Relaxed structures from a DFT study of Mg on Si's site at the perfect screw dislocation in SiC (F-43m)

They can include metastable forms and reference structures, such as a clean host or a free molecule. Learned potentials proposed many of the starting structures, and made any amorphous part.

The defect in the dipole's cell (C288MgSi287), relaxed in r2SCAN:
576
Lattice="16.3671 -15.1168 1.5399 15.8743 15.1168 -1.5401 0 0 12.3218" pbc="T T T"
Si 23.155 7.874 -0.759
C 10.641 7.187 -0.558
C 21.363 7.282 -0.605
C 19.566 4.807 -0.473
Si 10.643 5.302 -0.51
Si 12.423 7.83 -0.459
Si 19.55 10.428 -0.468
C 14.233 4.71 -0.379
Si 16.008 5.36 -0.379
C 15.998 7.249 -0.413
Si 17.776 7.899 -0.448
C 12.419 9.717 -0.431
C 17.768 9.787 -0.405
Si 14.193 10.366 -0.366
Si 14.261 2.821 -0.266
C 14.175 12.253 -0.256
Si 15.938 12.913 -0.227
Si 17.882 0.328 0.009
Si 31.349 0.31 0.012
C 15.884 14.798 -0.033
C 10.92 -0.393 0.053
Si 4.425 0.37 0.066
C 19.79 -2.796 0.334
Si 10.877 -2.28 0.3
C 4.374 2.249 0.299
Si 27.695 2.786 0.307
Si 21.568 -2.139 0.387
C 25.906 2.118 0.38
C 9.127 -2.99 0.523
Si 6.148 2.867 0.508
Si 9.096 -4.817 0.598
C 6.143 4.753 0.59
C 23.404 -5.351 0.69
Si 24.07 5.35 0.671
C 24.072 7.235 0.725
C 7.285 -5.36 0.833
Si 7.938 5.335 0.825
C 7.944 7.224 0.785
Si 25.188 -4.752 0.922
Si 22.208 2.91 0.945
C 22.292 4.78 0.883
Si 9.738 7.823 0.938
C 25.171 -2.82 0.998
Si 20.461 7.909 0.974
C 20.46 9.8 1.026
Si 5.423 -2.136 1.14
C 8.27 -0.463 1.123
C 9.803 2.143 1.081
C 11.551 4.683 1.074
Si 13.33 5.326 1.137
Si 18.679 5.396 1.098
C 13.321 7.215 1.098
C 18.675 7.283 1.075
Si 15.099 7.862 1.129
Si 11.519 10.341 1.096
C 3.651 -2.797 1.195
Si 26.961 -2.253 1.214
C 20.48 2.446 1.159
Si 11.575 2.794 1.185
C 16.905 4.742 1.169
C 15.089 9.75 1.165
Si 16.864 10.401 1.163
C 15.159 2.195 1.311
Si 16.929 2.849 1.279
C 16.837 12.287 1.277
C 26.861 -0.373 1.449
Si 1.756 0.341 1.545
Si 9.947 0.264 1.467
Si 15.222 0.305 1.522
Si 28.668 0.282 1.537
Mg 20.54 0.402 1.549
C 13.466 -0.351 1.565
C 18.629 -0.358 1.564
C 5.319 -0.256 1.575
C 15.413 -12.92 1.741
Si 17.18 -12.264 1.768
C 17.075 -2.861 1.788
Si 13.518 -2.236 1.755
Si 18.837 -2.157 1.802
C 28.603 2.163 1.796
Si 3.476 2.876 1.841
C 17.156 -10.379 1.878
Si 13.577 -9.793 1.91
Si 18.932 -9.732 1.944
Si 15.344 -7.259 1.921
C 15.33 -5.38 1.889
Si 17.105 -4.726 1.894
C 11.753 -2.889 1.856
C 11.793 -10.443 1.968
C 13.564 -7.909 1.952
C 18.927 -7.846 1.974
C 20.708 -5.319 2.034
Si 11.764 -4.772 1.958
Si 8.181 -2.25 2.009
Si 9.987 -7.284 2.113
Si 20.709 -7.207 2.076
C 9.986 -5.407 2.118
C 22.511 -2.793 2.096
Si 6.999 0.444 2.108
C 7.053 2.307 2.101
Si 24.988 2.774 2.057
C 24.975 4.67 2.138
Si 22.498 -4.7 2.169
Si 23.155 7.875 2.317
Si 6.377 -4.696 2.437
C 23.169 2.21 2.408
C 8.858 4.694 2.438
C 26.107 -5.412 2.478
C 6.386 -2.794 2.535
Si 8.86 2.802 2.502
Si 21.354 5.382 2.465
C 10.637 7.204 2.523
C 21.364 7.27 2.474
Si 24.302 -2.278 2.592
C 19.566 4.786 2.642
Si 10.645 5.312 2.57
Si 12.42 7.836 2.621
Si 17.774 7.895 2.634
C 12.412 9.724 2.649
Si 19.548 10.421 2.611
C 27.877 -2.888 2.739
Si 19.586 2.89 2.702
C 14.228 4.704 2.702
Si 16.006 5.355 2.7
C 15.996 7.245 2.668
C 17.767 9.782 2.676
Si 14.189 10.37 2.714
Si 2.73 -2.174 2.801
Si 29.643 -2.236 2.839
C 12.477 2.159 2.788
C 17.822 2.225 2.837
Si 14.253 2.814 2.814
C 14.165 12.258 2.824
Si 15.932 12.914 2.855
C 29.599 -0.349 3.027
Si 17.853 0.32 3.036
Si 23.018 0.476 2.969
C 10.727 -0.378 3.139
C 2.632 -0.291 3.052
C 16.095 -0.323 3.107
Si 12.531 0.277 3.054
Si 26.098 0.27 3.124
Si 31.352 0.31 3.074
Si 4.367 0.36 3.139
C 15.87 14.8 3.05
C 18.077 -12.89 3.287
Si 14.506 -12.298 3.314
C 14.412 -2.871 3.313
Si 16.177 -2.209 3.282
C 21.534 -0.365 3.324
C 14.477 -10.413 3.426
Si 16.256 -9.761 3.427
Si 14.436 -4.754 3.419
C 19.777 -2.81 3.423
Si 10.833 -2.254 3.379
C 4.372 2.25 3.38
Si 27.702 2.798 3.401
C 19.828 -10.358 3.492
C 16.244 -7.876 3.463
Si 12.668 -7.288 3.51
Si 18.024 -7.228 3.498
C 12.662 -5.405 3.485
C 18.014 -5.345 3.462
Si 19.793 -4.694 3.529
C 24.446 -0.484 3.482
C 25.927 2.14 3.493
Si 10.892 -9.816 3.555
Si 21.608 -9.729 3.635
C 10.886 -7.934 3.608
C 21.608 -7.849 3.649
C 9.044 -2.822 3.599
Si 21.571 -2.196 3.553
Si 6.137 2.921 3.599
Si 9.064 -4.745 3.674
C 6.139 4.781 3.678
Si 24.059 5.328 3.749
Si 23.4 -7.255 3.811
C 23.407 -5.371 3.772
C 24.06 7.217 3.799
C 7.279 -5.349 3.914
Si 7.942 5.34 3.908
C 7.945 7.227 3.869
Si 25.217 -4.831 4.001
C 22.264 4.733 3.968
Si 9.738 7.823 4.037
C 25.253 -3.001 4.078
Si 22.221 2.861 4.075
Si 20.455 7.902 4.05
C 20.453 9.789 4.106
Si 5.424 -2.159 4.218
C 9.784 2.115 4.184
C 11.545 4.673 4.154
Si 13.327 5.322 4.216
Si 18.672 5.393 4.18
C 13.319 7.212 4.176
C 18.67 7.279 4.159
Si 15.098 7.861 4.208
C 15.09 9.75 4.243
Si 11.518 10.336 4.189
Si 16.865 10.403 4.242
C 3.65 -2.809 4.274
Si 27.003 -2.285 4.297
C 20.469 2.233 4.274
Si 11.565 2.779 4.272
C 16.901 4.739 4.251
C 15.157 2.194 4.39
Si 16.925 2.847 4.352
C 16.841 12.29 4.355
C 27.056 -0.393 4.541
C 13.457 -0.356 4.619
C 5.26 -0.292 4.632
C 18.747 -0.298 4.645
Si 1.753 0.341 4.636
Si 15.205 0.304 4.588
Si 20.487 0.348 4.603
Si 28.749 0.279 4.623
Si 6.981 0.416 4.624
Si 9.9 0.239 4.726
C 15.411 -12.922 4.818
Si 17.179 -12.266 4.847
Si 13.51 -2.241 4.823
C 11.746 -2.899 4.914
C 17.079 -2.836 4.867
Si 18.846 -2.179 4.886
C 28.622 2.163 4.877
Si 3.475 2.875 4.925
C 17.154 -10.382 4.958
Si 13.578 -9.789 4.993
Si 18.931 -9.737 5.024
C 13.566 -7.904 5.035
Si 15.346 -7.256 5.003
C 15.334 -5.372 4.971
Si 11.76 -4.78 5.027
Si 17.11 -4.72 4.974
C 11.798 -10.435 5.055
C 18.923 -7.854 5.055
C 20.7 -5.339 5.114
Si 9.98 -7.294 5.174
Si 20.705 -7.221 5.155
C 9.979 -5.415 5.166
C 22.5 -2.867 5.175
C 24.404 -0.502 5.173
C 7.042 2.237 5.159
Si 24.962 2.796 5.158
C 24.967 4.687 5.225
Si 22.491 -4.74 5.256
Si 8.174 -2.303 5.266
Si 23.151 7.865 5.398
Si 6.366 -4.712 5.524
Si 24.299 -2.334 5.508
C 8.85 4.686 5.517
Si 21.35 5.387 5.549
C 21.359 7.267 5.549
C 26.106 -5.413 5.591
C 6.367 -2.824 5.637
C 8.262 -0.474 5.61
C 23.159 2.217 5.555
Si 8.84 2.793 5.58
C 10.641 7.186 5.603
C 19.573 4.76 5.708
Si 10.643 5.301 5.651
C 15.996 7.248 5.748
Si 12.422 7.828 5.702
Si 17.774 7.899 5.713
C 12.42 9.715 5.73
Si 19.549 10.427 5.691
C 27.875 -2.896 5.843
Si 19.573 2.875 5.814
C 14.231 4.71 5.783
Si 16.005 5.358 5.781
C 17.767 9.787 5.757
Si 14.194 10.366 5.794
Si 2.735 -2.168 5.88
Si 29.64 -2.239 5.932
C 12.495 2.163 5.871
C 17.814 2.225 5.922
Si 14.259 2.822 5.894
C 14.176 12.253 5.904
Si 15.939 12.913 5.933
Si 26.034 0.238 6.03
C 29.6 -0.352 6.14
C 2.663 -0.284 6.136
Si 12.612 0.277 6.135
Si 17.849 0.336 6.133
Si 23.087 0.394 6.135
C 15.886 14.799 6.126
C 10.918 -0.395 6.217
C 16.098 -0.321 6.175
C 21.366 -0.3 6.187
Si 31.349 0.309 6.172
Si 4.425 0.369 6.227
C 18.075 -12.89 6.369
Si 14.513 -12.293 6.396
C 14.405 -2.863 6.393
Si 16.172 -2.207 6.365
C 14.482 -10.409 6.507
Si 16.258 -9.759 6.507
C 16.245 -7.875 6.543
C 18.014 -5.343 6.541
Si 14.432 -4.748 6.5
C 19.768 -2.817 6.499
Si 10.876 -2.283 6.461
C 4.374 2.248 6.46
Si 27.691 2.783 6.471
C 19.828 -10.358 6.574
Si 10.886 -9.805 6.637
Si 12.664 -7.281 6.591
Si 18.024 -7.228 6.577
C 12.655 -5.396 6.566
Si 19.794 -4.702 6.608
Si 21.54 -2.172 6.572
C 25.906 2.114 6.554
Si 21.608 -9.723 6.727
C 10.878 -7.916 6.689
C 21.609 -7.843 6.735
C 9.126 -2.994 6.684
Si 6.148 2.866 6.669
Si 9.094 -4.821 6.758
C 6.144 4.752 6.752
Si 24.06 5.346 6.836
Si 23.405 -7.251 6.898
C 23.406 -5.362 6.858
C 7.946 7.219 6.948
C 24.063 7.231 6.886
C 7.283 -5.368 6.992
Si 7.939 5.332 6.987
Si 25.19 -4.759 7.088
Si 22.241 2.919 7.125
C 22.258 4.779 7.052
Si 9.739 7.821 7.1
Si 20.459 7.908 7.13
C 25.175 -2.833 7.166
C 9.803 2.142 7.243
C 11.55 4.683 7.235
C 18.675 7.276 7.233
C 20.459 9.798 7.183
Si 5.423 -2.137 7.3
C 8.269 -0.465 7.284
Si 11.574 2.794 7.347
C 16.903 4.74 7.33
Si 13.329 5.327 7.298
Si 18.676 5.389 7.257
C 13.32 7.215 7.259
Si 15.098 7.863 7.29
C 15.089 9.751 7.326
Si 11.521 10.339 7.257
Si 16.863 10.404 7.323
C 3.65 -2.798 7.355
Si 26.962 -2.258 7.377
C 20.48 2.256 7.36
Si 16.922 2.852 7.444
C 16.837 12.289 7.438
C 15.158 2.196 7.473
C 26.864 -0.377 7.611
Si 9.945 0.264 7.629
Si 20.472 0.366 7.646
C 13.469 -0.351 7.73
C 5.318 -0.257 7.736
C 18.742 -0.291 7.721
Si 1.757 0.342 7.705
Si 15.221 0.308 7.689
Si 28.669 0.281 7.697
C 15.413 -12.921 7.901
Si 17.18 -12.264 7.929
C 17.081 -2.833 7.945
Si 13.518 -2.236 7.918
C 17.156 -10.378 8.038
C 15.335 -5.37 8.05
C 11.753 -2.89 8.018
Si 18.846 -2.175 7.968
C 28.606 2.163 7.956
Si 3.477 2.877 8.002
C 11.792 -10.443 8.131
Si 13.576 -9.792 8.071
Si 18.932 -9.732 8.105
C 13.566 -7.906 8.113
C 18.926 -7.846 8.135
Si 15.346 -7.255 8.082
Si 11.764 -4.773 8.12
Si 17.111 -4.718 8.054
Si 20.71 -7.21 8.237
C 20.708 -5.32 8.195
C 22.51 -2.796 8.246
Si 8.181 -2.251 8.17
Si 24.982 2.809 8.229
Si 9.983 -7.286 8.274
C 9.984 -5.409 8.279
Si 22.5 -4.704 8.331
Si 6.998 0.443 8.269
C 7.053 2.307 8.262
C 24.981 4.698 8.302
Si 23.155 7.883 8.48
C 26.111 -5.415 8.641
Si 6.377 -4.697 8.596
Si 23.118 0.444 8.622
C 23.174 2.312 8.61
C 8.859 4.694 8.6
Si 21.353 5.407 8.633
C 21.361 7.285 8.634
C 6.385 -2.795 8.695
Si 24.305 -2.267 8.748
Si 8.86 2.801 8.664
Si 10.645 5.312 8.732
C 10.637 7.203 8.685
C 19.575 4.775 8.786
C 15.996 7.246 8.827
Si 12.421 7.836 8.783
Si 17.773 7.899 8.79
C 12.413 9.724 8.811
C 17.766 9.785 8.833
Si 19.548 10.422 8.771
C 27.882 -2.89 8.899
C 12.477 2.16 8.949
Si 19.58 2.892 8.899
C 14.227 4.706 8.862
Si 16.004 5.357 8.863
Si 14.19 10.37 8.876
Si 2.73 -2.173 8.961
Si 29.646 -2.236 8.999
C 17.823 2.232 9.004
Si 14.252 2.816 8.978
C 14.166 12.259 8.986
Si 15.933 12.915 9.016
C 2.632 -0.29 9.213
C 29.605 -0.349 9.184
C 21.439 -0.237 9.196
Si 12.53 0.278 9.216
Si 17.873 0.346 9.229
Si 31.356 0.311 9.233
C 15.871 14.801 9.212
C 10.727 -0.376 9.3
C 16.127 -0.317 9.258
Si 26.094 0.275 9.274
Si 4.367 0.36 9.3
C 18.078 -12.889 9.447
Si 14.508 -12.297 9.474
C 14.421 -2.864 9.475
Si 10.834 -2.252 9.541
Si 16.186 -2.203 9.452
C 4.372 2.251 9.541
C 14.479 -10.41 9.586
Si 16.257 -9.758 9.587
C 16.247 -7.872 9.623
C 12.667 -5.399 9.646
C 18.018 -5.335 9.621
Si 14.441 -4.748 9.582
C 19.774 -2.795 9.574
Si 21.543 -2.132 9.64
C 24.421 -0.461 9.604
C 25.936 2.151 9.648
Si 27.709 2.803 9.557
C 19.829 -10.357 9.653
Si 10.896 -9.803 9.716
Si 12.671 -7.281 9.671
Si 18.027 -7.223 9.658
Si 19.799 -4.689 9.69
Si 21.609 -9.728 9.796
C 10.89 -7.924 9.769
C 21.609 -7.847 9.81
Si 9.065 -4.742 9.836
C 9.045 -2.82 9.76
Si 6.137 2.922 9.76
C 6.139 4.782 9.839
C 23.411 -5.372 9.927
Si 24.061 5.353 9.911
Si 23.402 -7.255 9.971
C 7.945 7.229 10.03
C 24.065 7.236 9.962
C 7.279 -5.344 10.075
C 22.263 4.784 10.132
Si 7.942 5.342 10.069
Si 25.22 -4.826 10.16
C 25.257 -2.993 10.233
Si 22.245 2.919 10.173
Si 9.738 7.825 10.198
Si 20.456 7.911 10.215
C 9.784 2.116 10.345
C 11.545 4.674 10.315
Si 18.673 5.407 10.334
C 13.319 7.213 10.338
C 18.671 7.288 10.309
C 20.453 9.795 10.268
Si 11.518 10.339 10.349
C 3.65 -2.808 10.434
Si 5.424 -2.158 10.379
C 20.488 2.283 10.434
Si 11.565 2.78 10.434
C 16.903 4.743 10.408
Si 13.327 5.322 10.379
Si 15.099 7.862 10.369
C 15.09 9.751 10.404
Si 16.866 10.403 10.402
Si 27.008 -2.282 10.452
C 15.158 2.197 10.549
Si 16.927 2.851 10.529
C 16.841 12.291 10.516
C 27.067 -0.388 10.687
Si 20.531 0.406 10.706
C 13.465 -0.353 10.772
C 5.26 -0.291 10.792
C 18.792 -0.278 10.805
Si 1.753 0.342 10.797
Si 15.217 0.308 10.75
Si 28.758 0.282 10.776
Si 6.98 0.417 10.785
Si 9.9 0.24 10.886
C 15.414 -12.92 10.978
Si 17.181 -12.264 11.007
C 17.094 -2.824 11.031
Si 13.516 -2.237 10.986
C 28.626 2.166 11.035
C 17.156 -10.379 11.118
C 15.341 -5.365 11.133
Si 17.118 -4.711 11.139
C 11.75 -2.894 11.074
Si 18.864 -2.161 11.057
Si 3.476 2.877 11.086
C 11.804 -10.429 11.214
Si 13.583 -9.784 11.153
Si 18.932 -9.733 11.185
C 13.571 -7.899 11.196
C 18.926 -7.848 11.214
Si 15.35 -7.25 11.165
Si 11.764 -4.775 11.188
Si 9.984 -7.284 11.336
Si 20.708 -7.214 11.315
C 9.983 -5.407 11.327
C 20.704 -5.328 11.272
C 22.506 -2.841 11.299
C 24.46 -0.482 11.306
C 7.042 2.239 11.32
Si 24.987 2.816 11.287
Si 22.495 -4.723 11.399
Si 8.175 -2.301 11.427
C 24.978 4.7 11.379
C 23.176 2.275 11.647
Si 6.367 -4.707 11.686
Si 24.302 -2.316 11.653
Si 8.84 2.794 11.741
C 8.85 4.688 11.678
Si 21.355 5.404 11.714
C 26.106 -5.409 11.751
C 6.367 -2.821 11.798
C 8.263 -0.472 11.771
Si 23.024 0.474 11.784
C 27.874 -2.892 12.003
Si 2.735 -2.168 12.041
C 12.496 2.164 12.03
Si 19.583 2.927 11.981
Si 29.64 -2.238 12.093
C 17.825 2.231 12.081
C 21.53 -0.315 12.184
Si 26.064 0.252 12.176
C 29.6 -0.351 12.3
C 2.662 -0.284 12.298
C 16.1 -0.313 12.319
Si 12.616 0.278 12.292
C 18.075 -12.889 12.529
Si 16.181 -2.199 12.534
Si 14.517 -12.291 12.556
C 14.41 -2.86 12.553
C 14.485 -10.407 12.667
C 19.829 -10.356 12.734
Si 16.26 -9.757 12.667
C 16.249 -7.872 12.704
Si 18.029 -7.223 12.738
C 12.658 -5.393 12.726
C 18.022 -5.337 12.703
Si 14.436 -4.746 12.662
Si 10.894 -9.797 12.795
C 10.884 -7.91 12.849
Si 12.668 -7.278 12.751
Si 19.803 -4.685 12.77
Si 21.608 -9.72 12.887
C 21.609 -7.838 12.894
Si 23.403 -7.244 13.055
